Computed values

When cleavage through a sheet of Mo on Ir sites in the (111) plane of Ir in Fm-3m (3.91 Mo per nm² or 1 per 4 primitive cells of the plane, neutral cell, cut between atomic planes 2.22 Å apart) is calculated with RPBE on rescaled r2SCAN geometries (remark: not checked against measurements), the relaxed cleavage energy (sum over both faces) is 4.40 J/m².
When cleavage fracture on (111) planes in cubic Pb (lead) in Fm-3m (fracture between adjacent planes of atoms initially 2.88 Å apart) is calculated with PBEsol on rescaled r2SCAN geometries (remark: not checked against measurements), the relaxed cleavage energy (sum over both faces, 1×1 cell) is 0.741 J/m², the sum of the unrelaxed surface energies of the two cleavage faces (γ1 + γ2) is 0.782 J/m² and the peak cohesive stress in unrelaxed cleavage, approximated by the stress at r2SCAN's peak-stress opening is 5.01 GPa.
When cleavage through a sheet of Ru on Rh sites in the (111) plane of Rh in Fm-3m (4.0 Ru per nm² or 1 per 4 primitive cells of the plane, neutral cell, cut between atomic planes 2.19 Å apart) is calculated with r2SCAN (remark: not checked against measurements; may be of another magnetic state; r2SCAN probably overstates the clean faces' magnetism), the relaxed cleavage energy (sum over both faces) is 4.71 J/m².
When cleavage on the (10-11) plane of ZrB2 in P6/mmm (AlB2-type structure, cut between atomic planes 1.45 Å apart, with B outermost on both sides) is calculated with r2SCAN+rVV10 on r2SCAN geometries (remark: not checked against measurements), the relaxed cleavage energy (sum over both faces, 1×1 cell) is 6.44 J/m², the sum of the unrelaxed surface energies of the two cleavage faces (γ1 + γ2) is 6.89 J/m² and the peak cohesive stress in unrelaxed cleavage, approximated by the stress at r2SCAN's peak-stress opening is 49.0 GPa.
We ran PBEsol on rescaled r2SCAN geometries on cleavage fracture on (111) planes in cubic Ge (germanium) in Fd-3m (fracture between adjacent planes of atoms initially 2.46 Å apart) (remark: not checked against measurements) and found that its relaxed cleavage energy (sum over both faces, 1×1 cell) is 2.45 J/m², its sum of the unrelaxed surface energies of the two cleavage faces (γ1 + γ2) is 2.46 J/m² and its peak cohesive stress in unrelaxed cleavage, approximated by the stress at r2SCAN's peak-stress opening is 16.4 GPa.
We ran PBEsol on rescaled r2SCAN geometries on cleavage fracture on (001) planes in tetragonal TiAl3 (titanium trialuminide) in I4/mmm (D0₂₂ structure, non-symmetric cleavage between layers 2.14 Å apart (Al termination vs Ti,Al termination)) (remark: not checked against measurements; may be of another magnetic state) and found that its relaxed cleavage energy (sum over both faces, 1×1 cell) is 3.98 J/m².
We ran PBEsol on rescaled r2SCAN geometries on cleavage on the (001) plane of SiO2 in P41212 (α-cristobalite structure, cut between atomic planes 0.79 Å apart, with O outermost on both sides, reconstructed in a cell of 4.97 × 9.94 Å) (remark: not checked against measurements; may depend on the slab's thickness; the slab may have begun to change phase, so it may depend on the thickness) and found that its relaxed cleavage energy (sum over both faces, most stable structure found in r2SCAN) is 1.34 J/m².
When brittle cleavage on a (100) plane containing an interstitial hydrogen layer in cubic Mo (molybdenum) in Im-3m (2.52 H atoms/nm² (1 per 4 primitive surface cells), charge-neutral supercell, cleaved between atomic layers 1.58 Å apart) is calculated with RPBE on rescaled r2SCAN geometries (remark: not checked against measurements; may be of another magnetic state), the relaxed cleavage energy (sum over both faces) is 5.42 J/m².
When cleavage fracture on (10-11) planes in hexagonal Zr (zirconium) in P63/mmc (fracture between adjacent planes of atoms initially 2.06 Å apart) is calculated with RPBE on rescaled r2SCAN geometries (remark: not checked against measurements; may be of another magnetic state), the relaxed cleavage energy (sum over both faces, 1×1 cell) is 2.96 J/m², the sum of the unrelaxed surface energies of the two cleavage faces (γ1 + γ2) is 3.08 J/m² and the peak cohesive stress in unrelaxed cleavage, approximated by the stress at r2SCAN's peak-stress opening is 13.2 GPa.
When decohesion at a (111) layer of sulfur atoms substituting for copper in cubic Cu (copper) in Fm-3m (9.04 S atoms/nm² (1 per 2 primitive surface cells), charge-neutral supercell, cleaved between atomic layers 2.06 Å apart) is calculated with r2SCAN+rVV10 on r2SCAN geometries (remark: not checked against measurements), the relaxed cleavage energy (sum over both faces) is 1.759 J/m².
We ran PBEsol on rescaled r2SCAN geometries on cleavage fracture on (210) planes in cubic SrO (strontium oxide) in Fm-3m (strontium and oxygen in the top layer of each fracture surface, split between planes spaced 1.15 Å apart) (remark: not checked against measurements; may depend on the slab's thickness) and found that its relaxed cleavage energy (sum over both faces, 1×1 cell) is 1.829 J/m².
We ran r2SCAN on cleavage fracture on (111) planes in cubic CoAl (cobalt aluminide) in Pm-3m (split across an interplanar gap of 0.81 Å, exposing aluminum on one face and cobalt on the opposite face) (remark: not checked against measurements) and found that its relaxed cleavage energy (sum over both faces, 1×1 cell) is 6.12 J/m².